First-principles data

## EuLi$_{2}$K$_{5}$F$_{10}$ (Pnma), at 300 K
r2SCAN results
lattice thermal conductivity κ$_{L}$ in the a direction: 0.96 W/(m·K)
lattice thermal conductivity along the b axis: 1.0 W/(m·K)
lattice thermal conductivity along the c axis: 1.1 W/(m·K)

## AgYBaSe$_{3}$ (Cmcm)
r²SCAN+rVV10 results
average on-site force constant of Ag: 70 N/m
average on-site force constant of Ba: 59 N/m
average on-site force constant of Y: 101 N/m
average on-site force constant of Se: 93 N/m

## HfSiO$_{4}$ (I4$_{1}$/amd)
r2SCAN results
ε$_{∞}$: 3.70
ε$_{0}$ − ε$_{∞}$: 7.93
refractive index: 1.92
n$_{max}$ − n$_{min}$: 0.053
below-gap reflectance: 0.100
electronic dipole polarizability: 7.32 Å³ per formula unit
lab value: HfSiO4 (phase not stated): electronic permittivity 3.8

## SnTi$_{3}$O$_{8}$ (P2)
r2SCAN results
vibrational Helmholtz free energy at 50 K: 73 meV per atom
vibrational Helmholtz free energy at 100 K: 72 meV per atom
vibrational Helmholtz free energy at 200 K: 66 meV per atom
vibrational Helmholtz free energy at 298 K: 53 meV per atom
vibrational Helmholtz free energy at 600 K: -22 meV per atom
vibrational Helmholtz free energy at 1000 K: -176 meV per atom

## GaMg$_{2}$BiO$_{6}$ (R3), mobile holes (h⁺)
r²SCAN + spin-orbit coupling results
Seebeck coefficient at 900 K and a carrier concentration of 1e+18 cm⁻³: 889 μV/K
Seebeck coefficient at 900 K and a carrier concentration of 1e+19 cm⁻³: 691 μV/K
Seebeck coefficient at 900 K and a carrier concentration of 1e+20 cm⁻³: 493 μV/K
Seebeck coefficient at 900 K and a carrier concentration of 1e+21 cm⁻³: 296 μV/K

## Ca$_{3}$As$_{2}$P (P$\bar{6}$2m), at 600 K
r²SCAN+rVV10 results
phonon frequency below which 50% of the heat is carried: 58 cm⁻¹
phonon frequency below which 90% of the heat is carried: 151 cm⁻¹

## monazite NdPO$_{4}$
r2SCAN results
vibrational Helmholtz free energy at 50 K: 87 meV per atom
vibrational Helmholtz free energy at 100 K: 86 meV per atom
vibrational Helmholtz free energy at 200 K: 77 meV per atom
vibrational Helmholtz free energy at 298 K: 63 meV per atom
vibrational Helmholtz free energy at 600 K: -15 meV per atom
vibrational Helmholtz free energy at 1000 K: -170 meV per atom

## PdTmAs (Pnma)
r²SCAN + spin-orbit coupling results
remark: The undoped crystal's own electrons and holes change the coefficient by 10 μV/K or more up to 10¹⁹ per cm³ at 300 K, up to 10²⁰ at 600 K and up to 10²⁰ at 900 K, and the second set's often at heavier doping and lower temperature too. Those values, of which some even have their sign reversed, hang on the gap, and on giving electrons and holes the same relaxation time. r2SCAN usually makes a gap too narrow. In the DFT code and without spin-orbit coupling, HSE06 gives these bands no gap
intrinsic a-axis conductivity normalised by the relaxation time τ at 300 K: 0.57 ×10¹⁸ per Ω m s
intrinsic a-axis conductivity normalised by the relaxation time τ at 600 K: 2.1 ×10¹⁸ per Ω m s
intrinsic a-axis conductivity normalised by the relaxation time τ at 900 K: 3.9 ×10¹⁸ per Ω m s
σ$_{bb}$/τ at zero doping and T = 300 K: 5.1 ×10¹⁸ per Ω m s
σ$_{bb}$/τ at zero doping and T = 600 K: 15 ×10¹⁸ per Ω m s
σ$_{bb}$/τ at zero doping and T = 900 K: 24 ×10¹⁸ per Ω m s

## Sr2Mn(BO3)2 (C2/m)
r²SCAN+U results
ω$_{max}$: 1370 cm⁻¹
highest zone-center longitudinal optical phonon frequency: 1370 cm⁻¹
first moment of the normalized phonon density of states: 455 cm⁻¹
Debye temperature from the mean phonon frequency: 872 K
largest phonon band gap: 241 cm⁻¹
E$_{ZPE}$: 84.6 meV per atom

## Hf$_{2}$Te (C2/m), at 600 K
r2SCAN results
remark: metallic, and in good metals electrons carry most of the heat; by r2SCAN, their part is 6.3 W/(m K) at 300 K; the lattice part leaves out scattering by electrons, so may be too high
a-axis κ$_{ph}$ within one 100 nm crystallite: 1.1 W/(m·K)
lattice thermal conductivity along the b axis within a single 100 nm grain: 1.7 W/(m·K)
phonon thermal conductivity in the c direction inside one 100 nm grain: 1.2 W/(m·K)

## Au$_{4}$CdK$_{2}$S$_{4}$ (Ibam)
r2SCAN results
K RMS displacement per axis at 298 K: 0.174 Å
Cd RMS displacement per axis at 298 K: 0.160 Å
Au RMS displacement per axis at 298 K: 0.161 Å
S RMS displacement per axis at 298 K: 0.156 Å

## CaHI (P4/nmm), mobile holes (h⁺)
r²SCAN + spin-orbit coupling results
max. power factor/τ (T = 300 K): 5.0 ×10¹⁰ W/(m K² s)
max. power factor/τ (T = 600 K): 14 ×10¹⁰ W/(m K² s)
max. power factor/τ (T = 900 K): 30 ×10¹⁰ W/(m K² s)

## AlInZnTe$_{4}$ (I$\bar{4}$)
r²SCAN and r²SCAN+rVV10 results
remark: signs depend on the cell's orientation
ionic contribution to the electro-optic coefficient r$_{41}$: 0.76 pm/V
ionic contribution to the electro-optic coefficient r$_{63}$: 0.25 pm/V
ionic contribution to the electro-optic coefficient r$_{51}$: 0.28 pm/V
ionic contribution to the electro-optic coefficient r$_{13}$: 0.21 pm/V

## RbSr$_{4}$B$_{3}$O$_{9}$ (Ama2)
r2SCAN results
Rb RMS displacement per axis at 298 K: 0.112 Å
Sr RMS displacement per axis at 298 K: 0.082 Å
B RMS displacement per axis at 298 K: 0.079 Å
O RMS displacement per axis at 298 K: 0.097 Å

## InBi$_{2}$YO$_{6}$ (P2$_{1}$/c), at 300 K
r2SCAN results
a-axis κ$_{ph}$ within one 100 nm crystallite: 2.6 W/(m·K)
lattice thermal conductivity along the b axis within a single 100 nm grain: 2.5 W/(m·K)
phonon thermal conductivity in the c direction inside one 100 nm grain: 2.7 W/(m·K)

## ZrHf$_{2}$Mg$_{3}$N$_{6}$ (C2/m), mobile holes (h⁺)
HSE06 + spin-orbit coupling results
Seebeck coefficient at 900 K and a carrier concentration of 1e+18 cm⁻³: 750 μV/K
Seebeck coefficient at 900 K and a carrier concentration of 1e+19 cm⁻³: 552 μV/K
Seebeck coefficient at 900 K and a carrier concentration of 1e+20 cm⁻³: 356 μV/K
Seebeck coefficient at 900 K and a carrier concentration of 1e+21 cm⁻³: 173 μV/K

## HgOHF (P2$_{1}$2$_{1}$2$_{1}$)
r2SCAN results
ω$_{max}$: 2970 cm⁻¹
highest zone-center longitudinal optical phonon frequency: 2970 cm⁻¹
first moment of the normalized phonon density of states: 589 cm⁻¹
Debye temperature from the mean phonon frequency: 1129 K
largest phonon band gap: 1573 cm⁻¹
E$_{ZPE}$: 109.5 meV per atom

## VAlGa$_{2}$O$_{6}$ (C2/c), at 600 K
r²SCAN+U results
median phonon MFP for thermal transport: 64 nm
median v$_{g}$ (heat carriers): 4.0 km/s
median relaxation time of heat-carrying phonons: 13 ps

## CdCu$_{2}$SiTe$_{2}$S$_{2}$ (C2)
r2SCAN results
powder SHG coefficient: 48.5 pm/V
max. d$_{SHG}$ (all polarizations parallel): 84.7 pm/V
nonlinear optical Miller delta δ$_{M}$: 0.104 pm/V

## monoclinic EuI$_{2}$
r²SCAN+rVV10 and HSE06 results
strongest IR peak position: 108 cm⁻¹
intensity of the strongest IR band: 58.1 km/mol
sum of infrared (IR) band intensities: 204 km/mol
highest polar longitudinal optical phonon frequency: 136 cm⁻¹

## AgLuSi (P$\bar{6}$2m), mobile holes (h⁺)
r²SCAN + spin-orbit coupling results
remark: The undoped crystal's own electrons and holes change the coefficient by 10 μV/K or more up to 10²¹ per cm³ at 300 K, up to 10²¹ at 600 K and up to 10²¹ at 900 K, and the second set's often at heavier doping and lower temperature too. Those values, of which some even have their sign reversed, hang on the overlap, and on giving electrons and holes the same relaxation time. r2SCAN can close a real gap. HSE06 gives these bands no gap
Seebeck coefficient at 900 K and a carrier concentration of 1e+18 cm⁻³: -3 μV/K
Seebeck coefficient at 900 K and a carrier concentration of 1e+19 cm⁻³: -2 μV/K
Seebeck coefficient at 900 K and a carrier concentration of 1e+20 cm⁻³: 2 μV/K
Seebeck coefficient at 900 K and a carrier concentration of 1e+21 cm⁻³: 45 μV/K

## MgCaO$_{2}$ (Pmmn)
r2SCAN results
atomic volume: 12 Å³ per atom

## ErAsSe (Pnma)
r2SCAN results
Er RMS displacement per axis at 0 K: 0.033 Å
As RMS displacement per axis at 0 K: 0.041 Å
Se RMS displacement per axis at 0 K: 0.039 Å

## ScHo$_{3}$O$_{6}$ (R$\bar{3}$), at 600 K
r2SCAN results
median phonon MFP for thermal transport: 58 nm
median v$_{g}$ (heat carriers): 2.9 km/s
median relaxation time of heat-carrying phonons: 17 ps